First-principles data

r2SCAN gives Hf$_{4}$WN$_{4}$ (hafnium tungsten nitride) (space group I4/m) ((100) plane strained biaxially by +3.6%) a N(E) within ~0.2 eV of E$_{F}$ of 0.185 states/eV per atom and an average of the two in-plane principal stresses (tension taken as positive) of 16.02 GPa.

r2SCAN gives Co$_{5}$GaAs (cobalt gallium arsenide) (space group P4/mmm) a N(E) within ~0.2 eV of E$_{F}$ of 0.895 states/eV per atom, a spin polarization near the Fermi level of -48.66 % and a max. atomic spin moment m$_{s}$ of 2.031 Bohr magnetons.

WC predicts that intermetallic PtAl$_{5}$ (space group P$\bar{3}$m1) has a N(E) within ~0.2 eV of E$_{F}$ of 0.390 states/eV per atom.

PBEsol+SOC gives U$_{3}$Si$_{2}$B$_{2}$ (space group I4/mmm) a N(E) within ~0.2 eV of E$_{F}$ of 1.861 states/eV per atom, a max. atomic spin moment m$_{s}$ of 0.469 Bohr magnetons and a largest single-atom μ$_{orb}$ (magnitude) of 0.131 Bohr magnetons.

LDA gives BaIrPtS$_{6}$ (barium iridium platinum sulfide) (space group P312) a N(E) within ~0.2 eV of E$_{F}$ of 0.927 states/eV per atom.

PBEsol gives Mn$_{2}$Sr$_{2}$CP$_{2}$ (space group C2/m) (remark: doubtful: the average over energy may be far from the value at the Fermi level itself, and can even change the other way) a N(E) within ~0.2 eV of E$_{F}$ of 0.637 states/eV per atom.

r2SCAN gives W$_{2}$Ta$_{3}$CN$_{4}$ (space group P3m1) a N(E) within ~0.2 eV of E$_{F}$ of 0.219 states/eV per atom.

HSE06 gives L10 NiFe (space group P4/mmm) (+1.12% shear strain between [100] and [001]) a N(E) within ~0.2 eV of E$_{F}$ of 0.371 states/eV per atom, a spin polarization near the Fermi level of -48.38 % and a max. atomic spin moment m$_{s}$ of 3.041 Bohr magnetons. Measurements on unstrained Fe0.5Ni0.5 (alloy, Fm-3m) find an ordered moment of 2.6 μB (for Fe, neutron diffraction and magnetometry).

r²SCAN+SOC gives W2Mo (space group Cmcm) (+2.4% biaxial strain in the (001) plane, other dimensions held) a N(E) within ~0.2 eV of E$_{F}$ of 0.430 states/eV per atom.

LDA gives Co2PtPd (space group P4/mmm) (-1% uniaxial strain along [001]) a N(E) within ~0.2 eV of E$_{F}$ of 1.186 states/eV per atom, a spin polarization near the Fermi level of -66.62 %, a max. atomic spin moment m$_{s}$ of 1.842 Bohr magnetons, a magnetocrystalline anisotropy energy (positive for an easy axis) of 0.427 meV atom⁻¹, a uniaxial magnetocrystalline anisotropy constant K$_{u}$ (positive for easy axis) of 5.505 MJ/m³ and an orbital magnetic moment μ$_{L}$ of the most magnetic species of 0.098 Bohr magnetons.

r²SCAN+SOC gives IrCuMo$_{4}$WTa (space group Pmm2) ((010) plane strained biaxially by +2%) (remark: doubtful: the average over energy may be far from the value at the Fermi level itself, and can even change the other way) a N(E) within ~0.2 eV of E$_{F}$ of 1.034 states/eV per atom.

r2SCAN gives HfMo$_{2}$C$_{2}$ (hafnium molybdenum carbide) (space group R$\bar{3}$m) a N(E) within ~0.2 eV of E$_{F}$ of 0.522 states/eV per atom.

optB86b-vdW predicts that CdO (space group Fm-3m) (+1.6% biaxial strain in the (001) plane) has a N(E) within ~0.2 eV of E$_{F}$ of 0.205 states/eV per atom, a ⟨v$_{F}$⟩ of 2.195 10⁵ m/s, an energy relative to the unstrained structure of 3.797 meV atom⁻¹ and an average of the two in-plane principal stresses (tension taken as positive) of 2.982 GPa.

r2SCAN gives In$_{4}$NAs$_{2}$Sb (space group R3m) (-3% [0001] uniaxial strain) a N(E) within ~0.2 eV of E$_{F}$ of 0.108 states/eV per atom, an energy relative to the unstrained structure of 7.469 meV atom⁻¹ and a longitudinal stress in uniaxial tension (+) or compression (−) of -2.848 GPa.

r²SCAN-L predicts that intermetallic Y$_{2}$NiZn (space group P4/mmm) has a N(E) within ~0.2 eV of E$_{F}$ of 0.617 states/eV per atom and a ⟨v$_{F}$⟩ of 4.300 10⁵ m/s.

LDA predicts that Pd2Sn (space group P63/mmc) has a N(E) within ~0.2 eV of E$_{F}$ of 0.429 states/eV per atom.